formula  space group  system  functional  remark  result
transition state of nitrogen in-diffusion at the silicon-terminated NiSi2(111) surface  -  Γ_N = 5.9 nm⁻² (3 atoms per cell), only the most weakly bound adatom displaced, between the most stable site 0–2.58 Å deep and the most stable site 2.58–5.16 Å deep  rev-vdW-DF2  the layer reconstructs the surface, and other reconstructions may be lower; a whole plane shifted sideways, so it may depend on the slab's size  smaller of the two nitrogen normal-mode frequencies transverse to the reaction path with the host immobilized 384 cm-1; N vibrational frequency (higher of two transverse modes, frozen lattice) 790 cm-1
(110) CoF2  -  reaction CoCl2* → Co vacancy + CoCl2(g) at a top Co atom (originally bonded to 5 F), A = 1.25 nm² per surface cell  RPBE//r2SCAN+rVV10  not checked against measurements; a structure isn't fully relaxed; its electronic state is in doubt  energy required for desorption of the etch product 1.27 eV
amorphous In-Zn oxide (In:Zn = 2:1)  -  O atom (of a hydroxyl; neighbours In at 2.22 Å (which has 6 O), In at 2.25 Å (6 O), In at 2.37 Å (6 O); H at 0.983 Å; 0.98 Å from the defect) at interstitial H (charge +1; as a hydroxyl; nearest metals In at 2.7 Å, In at 2.8 Å, Zn at 2.8 Å, In at 2.9 Å and In at 3.1 Å)  HSE06 on r2SCAN geometries  such values missed their lab check; a learned potential made the glass  ¹⁷O quadrupolar coupling constant C_Q -5.83 MHz; η_Q 0.59
ZnEt2 adsorbed on GaAs(100)-(2×2), ending in As-S pairs  -  coverage 0.78 per nm², intact  rev-vdW-DF2//r2SCAN+rVV10  not checked against measurements; at best metastable, as a reacted form is lower in r2SCAN+rVV10  adsorption energy, negative when adsorption is favourable -0.70 eV
α-quartz SiO2  P3221  Sn on Si's site next to interstitial Na, charge +1  r²SCAN  such values missed their lab check  O 1s binding energy shift relative to defect-free bulk in the initial-state approximation (single atom 1.3 Å from the defect centre) 1.22 eV; O 1s binding energy shift relative to defect-free bulk in the initial-state approximation (single atom 2.2 Å from the defect centre) 0.75 eV; O 1s binding energy shift relative to defect-free bulk in the initial-state approximation (single atom 2.4 Å from the defect centre) 0.82 eV; O 1s binding energy shift relative to defect-free bulk in the initial-state approximation (single atom 2.6 Å from the defect centre) 1.32 eV; Si 2p binding energy shift relative to defect-free bulk in the initial-state approximation (single atom 2.6 Å from the defect centre) 0.92 eV; O 1s binding energy shift relative to defect-free bulk in the initial-state approximation (single atom 2.9 Å from the defect centre) 1.17 eV
HfO2  Pca21  Si on Hf's site, charge -1, C1 symmetry, local vibrational mode: the only one, mainly a stretch of O-Si  RPBE at r2SCAN's lattice  its lab check passed, but had no case like this; may lie within the host's longitudinal optical band  vibrational frequency in the harmonic approximation 781 cm-1
amorphous In2O3  -  In atom (bonded to 5 O at 2.05 to 2.16 Å), pristine, quenched model 6  HSE06 on r2SCAN geometries  such values missed their lab check, which had only other elements; a learned potential made the glass  ¹¹⁵In nuclear quadrupole coupling constant (C_Q) -135 MHz
H_O in a-InLaO (In:La = 5:1)  -  net charge +1, bond lengths: H-In 1.92/2.39 Å, H-La 2.76 Å, closest H-O contact: 2.81 Å  r²SCAN  a learned potential made the glass; this method's wavenumbers just missed their lab check  highest harmonic wavenumber of H 1223 cm-1; Q_B(H) -0.53 e